DFT results

1. VMo2 [P-3m1]: RPA@r²SCAN formation energy from the elements -0.13 eV atom⁻¹
2. PdPtNi2Ge2 [P21/m], 2 + 2 superlattice: DFT-r2SCAN N(E) within ~0.4 eV of EF 0.231 states/eV per atom
3. Ti2Fe3As2 [R3m]: DFT-PBEsol (remark: doubtful) CBM effective mass 2.67 m_0
4. In4P2AsSb [I-4]: rSCAN volume per atom 28.4 Å³ per atom
5. HfTiWAl2Ga [Cm], 1 + 1 superlattice: DFT-r2SCAN average distance between Hf and its 16 nearest neighbours 3.088 Å, average distance between Ti and its 16 nearest neighbours 3.088 Å
6. BaZnO2 (barium zincate) [R-3m]: DFT-r2SCAN strong-absorption onset (α = 10 μm⁻¹) 3.886 eV, R(589 nm) 9.519 %, index of refraction at 589 nm 1.892, absorption index k at 589 nm 0.000, index of refraction at 193 nm 2.106, absorption index k at 193 nm 1.153
7. hcp niobium metal [P63/mmc]: MS-B86bl N(E) within ~0.4 eV of EF 1.331 states/eV per atom
8. Ni3Sb [Pm-3m]: RPA@r²SCAN formation energy from the elements -0.14 eV atom⁻¹ [experiment: Ni3Sb (δ, Pmmn): formation enthalpy -75.3 kJ/mol]
9. SrNiPdGaSi [P4/nmm], superlattice, 1/1 stacking: SevenNet-0 (machine-learned potential) C44 23.21 GPa, maximum phonon frequency at Γ (simulation cell) 283.5 1/cm, isotropic Poisson ratio (VRH) 0.400, speed of sound (longitudinal, polycrystalline) 4.218 km/s, shear sound speed (polycrystalline) 1.725 km/s, elastic Debye temperature θD 220.4 K
10. Au2NiGa [I4/mmm]: DFT-PBEsol bulk modulus B 169 GPa
11. HfZrI4Cl2 [Pm], superlattice, 2/2 stacking: HSEsol (remark: doubtful: the cells may differ in a second way, such as a distortion that only some of them made, so their differences needn't come from the stated change) computed band gap Eg 0.53 eV
12. HfZrB4 [P6/mmm], superlattice, 1/1 stacking: PET-OMat-S (machine-learned potential) volume per atom 10.1 Å³ per atom
13. PtPdFe3 [I4mm]: DFT-PBEsol magnetization M 1.72 Bohr magnetons per atom
14. ScTiGe [P4/nmm]: PET-OMat-S (machine-learned potential) volume per atom 18.7 Å³ per atom
15. Mo4Co2CuNi [Pmm2], superlattice, 1/1 stacking: DFT-r2SCAN mass density 10.03 g/cm³, ⟨dNN⟩ 2.584 Å, lattice parameter a 2.620 Å, cell parameter along the b axis 4.255 Å, c-axis length 9.263 Å, average distance between Ni and its 12 nearest neighbours 2.614 Å
16. AlSe (aluminum monoselenide) [Fm-3m]: DFT-PBEsol N(E) within ~0.4 eV of EF 0.418 states/eV per atom
17. Sc3Ru2Co [Cmmm]: DFT-r2SCAN N(E) within ~0.4 eV of EF 0.710 states/eV per atom
18. TiTaCo [Fmmm]: DFT-PBEsol volume per atom 14.6 Å³ per atom
19. CoPtCu [C2/m]: DFT-r2SCAN N(E) within ~0.4 eV of EF 0.681 states/eV per atom, spin polarization P close to the Fermi level -56.14 %, largest local spin magnetic moment μ_spin 2.020 μB
20. Ti4MnCr [Cmmm], superlattice, 1/1 stacking: DFT-PBEsol N(E) within ~0.4 eV of EF 1.524 states/eV per atom
21. Zr3CuAuIn [P4/mmm], 1 + 1 superlattice: DFT-r2SCAN volume per atom 19.6 Å³ per atom
22. full-Heusler FeCo2Al: PBEsol+SOC magnetization M 1.23 Bohr magnetons per atom [experiment: saturation moment per atom 1.38 μB (at 4.2 or 5 K)]
23. Cu3Au-type TiIr3: RPA@r²SCAN formation energy from the elements -0.74 eV atom⁻¹
24. Hf2CTe [R3m]: HSE03 computed band gap Eg 0.00 eV
25. TiRh4Cd2Al [P4/mmm]: PET-MAD-S 1.6 (machine-learned potential) C44 71.38 GPa, maximum phonon frequency at Γ (simulation cell) 278.4 1/cm, isotropic Poisson ratio (VRH) 0.335, speed of sound (longitudinal, polycrystalline) 5.158 km/s, shear sound speed (polycrystalline) 2.569 km/s, elastic Debye temperature θD 347.2 K
26. Co4Pt2Cu3Ni3 [Pmm2], superlattice, 1/1 stacking: DFT-PBEsol magnetization M 0.77 Bohr magnetons per atom
27. MgTiO3 (magnesium metatitanate) [Cmcm]: DFT-r2SCAN formation energy from the elements -3.16 eV atom⁻¹ [experiment: MgTiO3 (geikielite, rhombohedral, R-3): formation enthalpy -1573 kJ/mol (298 K)]
28. Nb2Fe [I4/mmm]: DFT (LDA) N(E) within ~0.4 eV of EF 1.015 states/eV per atom, spin polarization P close to the Fermi level 14.45 %, largest local spin magnetic moment μ_spin 0.692 μB, magnetocrystalline anisotropy energy E_MCA (positive favors an easy axis) -0.009 meV atom⁻¹, E_MCA/V (easy axis positive) -0.100 MJ/m³, mL (most magnetic element) 0.024 μB
29. TiNi2Al2 [R3m]: MACE-MPA-0 (machine-learned potential) bulk modulus B 119 GPa
30. Ce2AgAuGe2 [P3m1], superlattice, 1/1 stacking: MVS N(E) within ~0.4 eV of EF 0.674 states/eV per atom, spin polarization P close to the Fermi level 79.11 %
31. TaMoIrRh [Pmmm]: DFT-r2SCAN N(E) within ~0.4 eV of EF 0.724 states/eV per atom
32. Zr2WSiGe [P2/m], superlattice, 4/4 stacking: PET-MAD-S 1.6 (machine-learned potential) isotropic shear modulus μ (Hill approximation) 106.1 GPa, isotropic Young's modulus in the Voigt–Reuss–Hill (VRH) scheme 258.0 GPa, isotropic Poisson ratio (VRH) 0.216, speed of sound (longitudinal, polycrystalline) 5.721 km/s, shear sound speed (polycrystalline) 3.443 km/s, elastic Debye temperature θD 438.1 K